PBEsol ΔSCF on r²SCAN+rVV10 geometries run on bare C54-TiSi2(001), O atom (bonded to H and C, and to Ti of the surface) of intact adsorbed HCOOH, coverage 0.64 per nm² (remark: its lab check passed, but had no case like this; the thin slab distorts; the surface is metastable, as it has a lower form) finished: O 1s BE (vs. EF, one-point calibration to experiment) = 533.96 eV
DFT-LDA run on polar orthorhombic (Pca21) Hf₀.₅Zr₀.₅O₂ with Ba on 3.12% of the cation sites and compensating vacancies on 1.56% of the O sites, coherently strained (001) film, +1% biaxial, disorder represented by one Zr₁₆Hf₁₅BaO₆₃ quasirandom cell, single ferroelectric domain, 1-axis long, 3-axis parallel to the fluorite-referenced polarization (remark: not checked against measurements) finished: elastic stiffness C44 = 86 GPa, elastic stiffness C55 = 84 GPa, elastic stiffness C66 = 114 GPa
RPBE run on TiN(111) with a full layer of O in place of the next N layer, with adsorbed H₂O, associative (non-dissociative) adsorption at 1.08 nm⁻² (remark: an idealized termination) finished: shortest adsorbate–surface O–Ti distance = 2.42 Å
LAK on r²SCAN geometries run on amorphous In-Zn oxide (In:Zn = 2:1), O atom (bonded to 1 In and 2 Zn; 3.26 Å from the defect) at an O vacancy (charge +2; the missing O was bonded to 1 In and 3 Zn; nearest metals Zn at 2.0 Å, Zn at 2.0 Å, Zn at 2.3 Å, In at 2.7 Å and In at 3.3 Å) (remark: such values missed their lab check; a learned potential made the glass) finished: C_Q (e²qQ/h) of ¹⁷O = 3.79 MHz
rev-vdW-DF2 run on layer of I adatoms on NiSi(010) with Ni/Si termination (lattice constants b < a < c), periodic surface cell of 1.16 square nanometres finished: eΦ at an adsorbate coverage of 0.9 per nm² = 4.88 eV, average Bader charge per adsorbate at a coverage of 0.9 nm⁻² = -0.31 e, eΦ at an adsorbate coverage of 1.7 per nm² = 4.90 eV, average Bader charge per adsorbate at a coverage of 1.7 nm⁻² = -0.29 e, eΦ at an adsorbate coverage of 2.6 per nm² = 4.79 eV, average Bader charge per adsorbate at a coverage of 2.6 nm⁻² = -0.30 e
PBEsol ΔSCF on HSE06 geometries run on polar-oriented GaN with SiO₂ overlayers, O atom (bonded to 3 Si at 1.76 to 1.84 Å; 2.8 Å from the defect's centre; 2.9 Å into the amorphous SiO2 from the interface at the Ga face (0001) of GaN) at an O vacancy (charge +2; 4.4 Å into the amorphous SiO2 from the interface at the Ga face (0001) of GaN) in a stack (remark: atoms' shifts narrowly missed their lab check; one small model of the interface; includes a wider rearrangement of the stack; atoms move off their sites; the defect has rebonded away from its first site) finished: core-level shift (CLS) of O 1s from its mean binding energy inside the pristine (defect-free) amorphous SiO₂ = 1.76 eV, initial-state contribution to the O 1s core-level shift relative to the mean line position inside defect-free amorphous SiO₂ = 2.42 eV, O 1s CLS, screening part (ref. mean line inside defect-free a-SiO₂) = -0.66 eV
optB88-vdW//rev-vdW-DF2 run on an adlayer of OH on Ni-terminated δ-Ni2Si(100) (axes b < a < c), 1.05 nm² cell (remark: not checked against measurements) finished: E_form per adsorbate (mean, 1.0 nm⁻², reference states H₂O(g), H₂(g)) = -0.70 eV, E_form per adsorbate (mean, 3.8 nm⁻², reference states H₂O(g), H₂(g)) = -0.74 eV, E_form per adsorbate (mean, 5.7 nm⁻², reference states H₂O(g), H₂(g)) = -0.66 eV
optB86b-vdW on r²SCAN geometries run on trigonal tungsten hemicarbide (W₂C) in P3̄1m, trigonal, Co diffusion by exchange with a vacancy, occupying the W lattice site, associated with a missing W atom (remark: not checked against measurements) finished: binding energy of the solute–vacancy pair (positive values mean binding) = 0.38 eV
HSE06 hybrid DFT run on beta-trisilicon tetranitride in P6₃/m, hexagonal, P–P complex (P_Si–P_Si), charge -1, spin 1/2, about C1 symmetry, nucleus: P with 2 N at 1.73 to 1.76 Å, part of the defect and with the most spin (remark: this charge is never the stable one; the isotropic part lacks core polarization) finished: weakest principal phosphorus-31 hyperfine coupling = 51.8 MHz, ³¹P A-tensor principal component of second-largest magnitude = 79.1 MHz, ³¹P A-tensor principal component of greatest magnitude = 854 MHz
HSE06 on r²SCAN+rVV10 geometries run on a free-standing (001) film of 6 cation layers cut from polar orthorhombic (Pca21) Hf0.5Zr0.5O2, polar axis c, Hf and Zr in alternate planes, with 2 HCl taken up on each face per 26 Å² cell, faces named by its polarization as cut (remark: not checked against measurements; the film left that phase as it relaxed, and what it became depends on the search) finished: surface excess energy per unit area relative to the parent crystal and gaseous HCl at 0 K, averaged over both sides = -0.071 J/m2, energy measured from the monoclinic (P21/c) bulk and a reservoir of free HCl at 0 K = 47.6 meV per cation
RPBE run on sulfur at a Σ = 27 (115)[11̄0] symmetrical tilt boundary in an fcc copper bicrystal, one impurity atom per 1.00 nm² (remark: only its sign in r2SCAN was checked against measurements; the fracture surfaces are metastable) finished: Rice-Wang change in cleavage work per impurity atom (negative when embrittling), impurity left in place on cleavage = -1.54 eV
rev-vdW-DF2 run on (NH₂ + H)/Si(100)-(2×1) with one pair on every dimer and all pairs oriented alike along the row, band of the Si-N stretch of NH2 bonded to Si (mixed with the motion of the slab's own bonds; 2 modes per cell) at the reacting site before the step N-H* + HfCl4 → N-HfCl3* + HCl, slab model with a cell area of 1.2 nm² finished: average bond length for the stretching mode = 1.758 Å
HSE06 ΔSCF on r²SCAN+rVV10 geometries run on α-cristobalite SiO2(101) with 4.9 single silanols per nm², O atom (in a molecule with no bond to the surface; bonded to H and C; accepting an H bond from O, donating an H bond to O) of intact adsorbed 2,2,6,6-tetramethyl-3,5-heptanedione (enol), coverage 0.61 per nm² (remark: its lab check passed, but had no case like this) finished: O 1s BE (vs. E_vac of the adsorbate-free surface, one-point calibration to experiment) = 539.02 eV, O 1s relative binding energy (substrate line set to zero) = 1.07 eV
r²SCAN+rVV10 run on polar orthorhombic (Pca21) Hf0.5Zr0.5O2 with Ca on 3.12% of the cation sites and compensating vacancies on 1.56% of the O sites, (111) film at +3% biaxial strain, one quasi-random Zr16Hf15CaO63 cell, uniform polarization reversal with oxygen crossing the cation planes, through Pbcm (remark: this method missed its lab check; real films switch at far lower fields) finished: intrinsic switching field from the maximum slope of the energy path, forward = 17.5 MV/cm, ideal coercive field from the steepest point of the switching energy profile, backward = 17.0 MV/cm
r2SCAN meta-GGA run on cubic aluminium arsenide (AlAs) in F4̄3m, cubic, full 60° dislocation, Burgers vector 1/2⟨110⟩, line along ⟨110⟩, glide plane (111), core structure: glide set, with a 5/7 ring and a single period, dipole array with cores 20 Å apart (remark: not checked against measurements) finished: length of the shortest aluminum-arsenic bond at the Al core = 2.38 Å, largest Al–As bond distance at the Al core = 2.64 Å, d_Al-Al (Al core) = 2.53 Å
PBEsol + Landauer transport run on Mg-doped Σ5 (210)[001] symmetric tilt grain boundary in fcc Rh, dopant on Rh site, 6.19 dopant atoms/nm² (remark: the same calculation in r2SCAN missed its lab check on pure metals' clean boundaries; may not be converged) finished: ΔγGB (specific resistance change from the clean GB) = 0.273 fΩ m², specific resistance = 0.591 fΩ m², electron reflection coefficient R (mean) = 58.0 %, specific Landauer conductance (per unit area) = 0.9825 ×10¹⁵ S/m²
DFT-LDA run on wurtzite ZnO with Li on 8.33% of the cation sites and compensating vacancies on 4.17% of the O sites, stress-free, one quasi-random Zn44Li4O46 cell (remark: not checked against measurements) finished: ε⊥^S (static, E ⊥ c) = 8.84, static dielectric constant along c at fixed strain = 9.71
r2SCAN meta-GGA run on Y-doped, O-deficient tetragonal ZrO₂ (P42/nmc) with Y on 6.25% of cation sites and compensating vacancies on 1.56% of O sites, epitaxially strained to the (111) plane of the polar phase at -3% biaxial strain, in its own lowest-energy orientation, single Zr₃₀Y₂O₆₃ SQS (remark: not checked against measurements; the tetragonal cell is distorted, and is tetragonal only on average) finished: calculated energy gap (counting any defect levels) = 4.32 eV
r²SCAN+rVV10 run on ZrO₂ in the antipolar Pbca structure with a cation-site Sn doping level of 12.5%, fully relaxed, single Zr₂₈Sn₄O₆₄ SQS (remark: not checked against measurements) finished: minimum pseudocubic lattice parameter = 5.028 Å, length of the middle pseudocubic axis = 5.079 Å, longest pseudocubic lattice constant = 5.251 Å
ωB97X-D3(BJ) run on gaseous Zn(CF3), name: (trifluoromethyl)zinc finished: q_Hirshfeld(Zn) = 0.30 e, CF3 Hirshfeld charge = -0.30 e, Hirshfeld spin population on the Zn atom = 0.76, Hirshfeld ρ_spin(CF3) = 0.24
r2SCAN meta-GGA run on cubic elemental tantalum (Ta) in Im3̄m, cubic, unsupported (110) film with a thickness of 1.17 nm, made, 5 atomic layers thick, top surface covered by an ordered nitrogen overlayer at 6.5 atoms nm⁻² (remark: this method missed its lab check on elements' work functions) finished: average work function of the top and bottom surfaces = 4.74 eV
HSE06 on r²SCAN geometries run on amorphous In₂O₃, O atom (bonded to 4 In; 3.63 Å from the defect) at interstitial H (charge -1; as a hydroxyl; nearest metals In at 2.7 Å, In at 2.9 Å, In at 2.9 Å, In at 3.0 Å and In at 3.2 Å) (remark: such values missed their lab check; a learned potential made the glass; the structure isn't a minimum in HSE06; it may ionize in a larger cell; metals trap two of the electrons, and in HSE06 such forms are almost never as stable as charge +1; includes a lasting rearrangement of the glass) finished: C_Q (e²qQ/h) of ¹⁷O = -3.37 MHz
PBE0-D3(BJ)/SMD//B3LYP-D4 with 12 explicit outer waters run on one-electron reduction of [WO(OH)₂(H₂O)₃]⁺ to [W(OH)₃(H₂O)₃]⁺ with uptake of one H⁺ in water (remark: the method's mean absolute error on like measurements is 0.19 V) finished: standard potential E° vs. SHE = -0.77 V
r2SCAN meta-GGA run on amorphous In-Ga-O with In:Ga = 3:1, In atom (bonded to 5 O; 3.06 Å from the defect) at an O vacancy holding two H (charge 0; as two H on metals; the missing O was bonded to 1 In and 2 Ga; nearest metals Ga at 1.8 Å, In at 2.2 Å, Ga at 2.5 Å, Ga at 2.9 Å and Ga at 3.5 Å) (remark: not checked against measurements; a learned potential made the glass; with the core hole its sign may differ) finished: In 1s XPS binding energy shift (initial-state approximation) referenced to the mean of all In sites in the defect-free film = -0.37 eV, defect-induced initial-state shift in the In 1s binding energy of the same atom = -0.18 eV
HSE06 on r²SCAN geometries run on amorphous multicomponent oxide with In, Ga and Zn cations in a mole ratio of 3:1:1, In atom (bonded to 5 O; 3.98 Å from the defect) at interstitial H (charge -1; as a hydroxyl; nearest metals In at 2.4 Å, In at 2.5 Å, In at 2.9 Å, Ga at 2.9 Å and Ga at 3.3 Å) (remark: such values missed their lab check, which had only other elements; a learned potential made the glass; metals trap two of the electrons, and in HSE06 such forms are almost never as stable as charge +1) finished: ¹¹⁵In C_Q = -81 MHz
PBE0-D3(BJ) run on gaseous HfMe (remark: spin-orbit coupling is treated only roughly) finished: permanent dipole moment = 0.37 D, energy of the highest-lying occupied molecular orbital = -4.46 eV, calculated E_gap (HOMO-LUMO) = 2.89 eV, ZPVE = 84.6 kJ/mol, standard-state entropy at 298 K = 274 J/(mol K), harmonic frequency of the mode with the highest IR intensity = 1138 cm⁻¹
r²SCAN+rVV10 run on amorphous hydrogenated silicon carbonitride (a-SiCN:H) containing 21 at.% hydrogen (Si₄₆N₃₂C₂₆H₂₈ model), one Kr atom, at the saddle point in the ring of 6 Si, 3 C and 3 N atoms forming one cell's bottleneck, centered 1.18 Å from the closest atom of the undeformed glass, with a closest contact of 2.02 Å between Kr and H (remark: the glass is a bond-switching model) finished: net Bader charge of the krypton atom = -0.02 e, maximum displacement magnitude among the glass matrix atoms = 2.78 Å, strain energy of the glass network = 3.14 eV
r2SCAN meta-GGA run on a-InGaZnO₄ (cooling rate 3 K/ps), O atom (bonded to 1 In, 1 Ga and 2 Zn; 3.50 Å from the defect) at an O vacancy holding one H (charge -1; as H on metal; the missing O was bonded to 1 In, 1 Ga and 1 Zn; nearest metals In at 1.7 Å, Ga at 1.8 Å, Zn at 2.1 Å, Zn at 2.8 Å and Ga at 3.1 Å) (remark: such values missed their lab check; a learned potential made the glass; metals trap two of the electrons, and in HSE06 such forms are almost never as stable as charge +1) finished: C_Q (e²qQ/h) of ¹⁷O = -1.57 MHz, ηQ = 0.70
ωB97M-V//ωB97X-D3(BJ) run on the gas-phase dissociation GaS → Ga + S (remark: not checked against measurements) finished: 0 K bond dissociation energy = 3.51 eV
PBE0-D3(BJ)//ωB97X-D3(BJ) run on electron-impact fragmentation of SO₂H₂ gas into a rearranged HSO₂⁺ cation and the atomic anion H⁻ (remark: not checked against measurements) finished: thermodynamic threshold energy at 0 K = 10.36 eV
r2SCAN meta-GGA run on o-hafnium(IV) oxide in Pca2₁, orthorhombic, Hf-site Re (remark: the spin is unsure) finished: number of unpaired electrons per defect of charge +3 = 0.0, number of unpaired electrons per defect of charge +2 = 1, number of unpaired electrons per defect of charge +1 = 2, number of unpaired electrons per defect of charge 0 = 3, number of unpaired electrons per defect of charge -1 = 2, number of unpaired electrons per defect of charge -2 = 1
ωB97M-V//ωB97X-D3(BJ) run on the gas-phase dissociative ionization e⁻ + InBr3(thf) → InBr2(thf) + Br⁺ + 2 e⁻, thf: tetrahydrofuran (remark: not checked against measurements) finished: thermodynamic threshold energy at 0 K = 15.10 eV